Calculated properties

[PBEsol ΔSCF on HSE06 geometries] amorphous-SiO₂/β-Ga₂O₃(010) stack, O atom (bonded to 1 Si at 1.59 Å and 1 Ga at 1.76 Å with an angle of 131°; 1.1 Å into the amorphous SiO2 from the interface) in a stack (remark: atoms' shifts narrowly missed their lab check; one small model of the interface; includes this model's interface dipole): O 1s CLS vs. the average BE in the β-Ga₂O₃ interior = 0.05 eV, initial-state part of the O 1s shift (relative to the mean line inside the β-Ga2O3) = -0.83 eV, final-state (screening) part of the O 1s shift (relative to the mean line inside the β-Ga2O3) = 0.88 eV
[r2SCAN+rVV10] lanthanum-doped ZrO₂ in the polar Pca2_1 phase, La on 12.5% of cation sites with compensating V_O on 3.12% of O sites, (111) film at 0% biaxial strain, one quasi-random Zr28La4O62 cell, single domain, axis 1 the long one and 3 along the polarization as counted from fluorite (remark: not checked against measurements; the polar phase is strongly distorted): second-order elastic constant C44 = 67 GPa, second-order elastic constant C55 = 59 GPa, second-order elastic constant C66 = 76 GPa
[PBEsol on r2SCAN geometries] cubic tantalum carbide (TaC) (#225), Ta vacancy (V_Ta) diffusion, self-diffusion, rich limits set by the pure elements or spontaneous vacancies, ignoring other compounds (remark: the same calculation in r2SCAN missed its lab check; diffusion in real samples may be far faster): activation energy for diffusion including vacancy formation in the tantalum-rich limit = 8.93 eV, activation energy for diffusion including vacancy formation in the carbon-rich limit = 8.50 eV
[ωB97M-V//ωB97X-D3(BJ)] gaseous RhMeF, name: fluoro(methyl)rhodium: multiplicity of the electronic ground state = 2